r2SCAN meta-GGA gives MgPt5Si (space group P4/mmm) a real part of the dielectric constant at a wavelength of 633 nm of -0.61 and an imaginary part of the dielectric function at 633 nm of 23. r2SCAN meta-GGA gives NbV$_2$Mo$_2$ (space group R$\bar{3}$m, No. 166) a width of the hyperbolic region of 0.00 eV and a mean ε2 over 800–2500 nm (interband only, no Drude term) of 65.